Computed values

We ran LDA (VWN) on Pb₂Si₃C₃ (Pm) and found that its calculated band gap is 0.0 eV.

When Rb₂AcYTe₄ (P2/m) is calculated with hybrid DFT (HSE06), the calculated band gap is 2.3 eV.

When Nb₂Ni₄Al₃Ge₃ (I4/mmm) (pressurized to 20 GPa) is calculated with HISS, the calculated band gap is 0.0 eV.

When InGaAlN₃ (P3m1) (under uniaxial strain of +2% in the [0001] direction) is calculated with mBJ, the calculated band gap is 1.6 eV.

When Zn₂Ga₂O₅ (R3m) is calculated with hybrid DFT (HSE06), the calculated band gap is 3.0 eV.

When TlGaSSe (P6₃mc) (ε_biax = +1.2% in the (0001) plane) is calculated with HSE06+D3(BJ), the calculated band gap is 0.8 eV.

When Zr₃HfSi₄ (Pm) is calculated with hybrid DFT (HSE06), the calculated band gap is 0.0 eV.

When Hf₄NbVC₆ (C2/m) is calculated with HISS, the calculated band gap is 0.0 eV.

We ran r2SCAN+D3(BJ) on SnGe3 (P3m1) (-1% uniaxial strain along [11-20]) and found that its calculated band gap is 0.0 eV.

When Ca₄RuN₄ (P1̄) is calculated with hybrid DFT (HSE06), the calculated band gap is 1.0 eV.

We ran DSH on LiAg₂Sc₃O₆ (C2/m) and found that its calculated band gap is 4.9 eV.

We ran hybrid DFT (HSE06) on Zr2CO (R-3m) (-0.5% uniaxial strain along [0001]) and found that its calculated band gap is 0.0 eV.